Relaxed structures from a DFT study of F on O's site next to interstitial H in HfSiO4 (I41/amd)

They can include metastable forms, forms that only their symmetry keeps from distorting, and reference structures, such as a clean host or a free molecule. Many lattices were held, and may come from another functional. Learned potentials proposed many of the starting structures, and made any amorphous part.

A supercell with the defect (1 F, 1 H, 30 Hf, 119 O and 30 Si atoms, charge +1, net moment 1 μB), relaxed in HSE06:
181
Lattice="9.8718 3.2906 8.9562 3.2906 -9.8718 -8.9562 -3.2906 9.8718 -8.9562" pbc="T T T"
O 0.012 0.432 -16.754
Si 0.008 1.647 -15.676
O 1.216 -1.638 -15.263
O 1.217 1.649 -14.588
Hf 3.294 1.655 -14.171
O 3.291 -0.42 -13.767
O -0.015 3.735 -13.124
Si 3.286 -1.631 -12.683
Hf 0.003 1.631 -12.703
O 2.078 -4.934 -12.265
O 2.074 1.647 -12.267
O 4.504 1.663 -12.268
O 2.074 -1.63 -11.602
O 4.499 -1.635 -11.601
Hf -0.074 4.95 -11.317
Si 3.295 -4.933 -11.187
Si 3.29 1.658 -11.189
O -0.022 0.442 -10.795
O 6.581 0.434 -10.781
O 0.01 2.877 -10.81
O 6.59 2.865 -10.782
O 3.3 -6.15 -10.113
O 3.292 -3.717 -10.112
O 3.301 0.447 -10.104
O 3.281 2.879 -10.106
Hf 3.314 -8.229 -9.7
Hf 3.289 -1.64 -9.701
Si 6.59 1.648 -9.703
Si -0.018 1.654 -9.72
Hf 3.434 4.956 -9.695
O 1.213 -1.634 -9.291
O 5.369 -1.647 -9.288
O -1.142 4.922 -9.346
O 5.415 4.927 -9.295
F 1.262 5.338 -9.115
H 0.905 3.376 -8.872
O 5.372 -4.932 -8.619
O 1.213 1.603 -8.634
O 7.802 1.639 -8.621
O 5.373 1.661 -8.622
O -1.21 8.222 -8.628
Hf 3.291 -4.934 -8.223
Si 6.578 -1.647 -8.202
Hf 3.313 1.637 -8.206
Si 6.63 4.935 -8.202
Si -0.077 4.93 -8.147
O 3.3 -7.01 -7.798
O 3.288 -2.855 -7.8
O 3.296 -0.427 -7.795
O 3.249 3.75 -7.824
O 3.355 6.158 -7.801
O 6.58 -2.858 -7.117
O 6.575 -0.43 -7.127
O -0.032 3.732 -7.069
O 6.6 3.72 -7.131
O 6.592 6.15 -7.133
O -0.065 6.153 -7.104
Hf 6.578 -4.931 -6.707
Si 3.289 -1.644 -6.717
Hf -0.01 1.619 -6.694
Hf 6.59 1.643 -6.714
Si 3.294 4.949 -6.713
Hf -0.004 8.244 -6.715
O 2.064 -4.932 -6.325
O 4.5 -4.929 -6.319
O 8.662 1.637 -6.308
O 2.076 1.659 -6.315
O 4.502 1.666 -6.312
O 2.073 8.219 -6.31
O 4.498 8.24 -6.306
O 2.074 -1.638 -5.639
O 4.5 -1.643 -5.632
O 8.654 -1.647 -5.64
O 4.507 4.916 -5.637
O 8.663 4.936 -5.64
O 2.069 4.962 -5.647
Si 3.279 -4.931 -5.262
Hf 6.578 -1.644 -5.218
Si 9.874 1.643 -5.226
Si 3.288 1.66 -5.227
Hf 6.584 4.934 -5.223
Hf -0.006 4.95 -5.182
Si 3.284 8.23 -5.225
O 6.546 -6.142 -4.783
O 6.545 -3.721 -4.781
O 0.007 0.431 -4.812
O 6.576 0.433 -4.813
O 0.01 2.857 -4.802
O 6.587 2.859 -4.814
O -0.002 7.026 -4.804
O 6.558 7.012 -4.822
O 3.272 -3.723 -4.167
O 9.877 -3.722 -4.139
O 3.293 0.442 -4.15
O 9.875 0.432 -4.142
O 3.284 2.868 -4.143
O 9.87 2.858 -4.146
O 3.291 7.015 -4.145
O 3.279 9.443 -4.143
Si 6.546 -4.933 -3.697
Hf 3.291 -1.621 -3.74
Hf 9.867 -1.642 -3.729
Si 0.017 1.643 -3.727
Si 6.582 1.647 -3.731
Hf 3.296 4.941 -3.727
Si 6.541 8.225 -3.747
O 1.216 -1.651 -3.323
O 5.363 -1.643 -3.313
O 7.792 -1.64 -3.322
O 1.216 4.943 -3.315
O 5.37 4.938 -3.32
O 7.798 4.949 -3.325
O 7.796 1.645 -2.651
O 5.369 1.651 -2.65
O 7.767 8.226 -2.675
O 5.349 -4.937 -2.568
O 7.793 -4.933 -2.64
O 1.227 1.637 -2.645
O 5.352 8.229 -2.644
Hf 9.909 -4.936 -2.257
Si 6.582 -1.639 -2.238
Hf 9.869 1.645 -2.238
Hf 3.3 1.652 -2.233
Si 6.585 4.942 -2.241
Hf 3.276 8.229 -2.237
O 3.29 -2.873 -1.842
O 9.867 -2.863 -1.828
O 3.293 -0.436 -1.833
O 9.868 -0.431 -1.83
O 3.296 3.727 -1.826
O 3.293 6.154 -1.826
O 6.599 -2.859 -1.158
O 6.579 -0.429 -1.153
O 6.589 3.731 -1.157
O 6.587 6.16 -1.162
O 6.591 10.294 -1.161
Si 3.292 -1.653 -0.756
Si 9.871 -1.645 -0.751
Hf 6.584 1.652 -0.747
Si 3.294 4.941 -0.743
Hf 6.56 8.227 -0.743
O 11.114 -4.934 -0.339
O 8.658 1.648 -0.335
O 2.09 1.652 -0.33
O 4.512 1.654 -0.331
O 4.508 8.225 -0.323
O 4.505 -1.66 0.329
O 8.658 -1.642 0.334
O 11.085 -1.646 0.325
O 4.508 4.945 0.339
O 8.66 4.961 0.336
Hf 6.583 -1.627 0.75
Si 9.871 1.646 0.745
Hf 6.577 4.937 0.746
Hf 6.587 11.52 0.745
Si 3.301 1.655 0.753
O 6.579 0.44 1.161
O 6.585 2.867 1.161
O 6.606 7.019 1.155
O 6.609 9.433 1.152
O 3.297 0.438 1.829
O 9.873 0.434 1.825
O 3.298 2.867 1.839
O 9.865 2.859 1.829
Hf 9.861 -1.642 2.226
Si 6.581 1.654 2.243
Si 6.585 8.227 2.246
O 5.361 4.945 2.66
O 7.792 4.934 2.654
O 5.368 1.657 3.325
O 7.795 1.65 3.324
O 7.79 8.225 3.338
Hf 9.869 1.639 3.733
Si 6.578 4.938 3.734
O 9.855 -0.432 4.137
O 6.585 3.726 4.817
Hf 6.582 1.645 5.227
O 8.66 1.643 5.638
O 8.674 4.932 6.306
Si 9.876 1.642 6.717
O 9.879 2.854 7.8
